Formula  Symmetry  System  Functional  Remark  Result
free pair of neutral neon and gold atoms  -  most stable electronic state found, E = 0 for the dissociated atoms  scalar-relativistic PBE0  not checked against measurements  interaction energy (1.2 Å apart) 37.72 eV; interaction energy (1.3 Å apart) 23.92 eV; interaction energy (1.4 Å apart) 15.25 eV; interaction energy (1.5 Å apart) 9.824 eV; interaction energy (1.6 Å apart) 6.423 eV; interaction energy (1.8 Å apart) 2.897 eV
AlPd  P213, cubic  (110) face, outer planes as cut: Al/Al/AlPd/Pd at depths of 0.0/0.4/1.1/1.8 Å  rev-vdW-DF2  not checked against measurements  surface energy (at mid-range chemical potentials) 1.83 J/m²; surface energy (Al-poor limit) 2.05 J/m²; surface energy (Al-rich limit) 1.62 J/m²
monoclinic zirconium oxide  -  Zr-site Pd (Pd_Zr), charge 0, atom: Pd with 6 O at 1.96 to 2.15 Å, part of the defect  HSE06 ΔSCF on r²SCAN geometries  such values missed their lab check, which had only other elements  core-level Pd 3d binding-energy shift (relative to Pd on Zr's site at charge -2) 3.40 eV
an O vacancy in a stack of monoclinic HfO2(010) between W(110) electrodes with 5.6 more O per nm²  -  9.1 Å from the electrode's outer plane at interface 2, in the monoclinic HfO2, at a site bonded to 3 Hf, 9.4×10¹³ per cm²  DFT-r2SCAN  one site in one model; another charge is nearly as low  charge state at the electrode's Fermi level 1 e; number of Bader electrons that the electrode gains from the defect 0.40; shortest distance across the vacancy, Hf-Hf 3.45 Å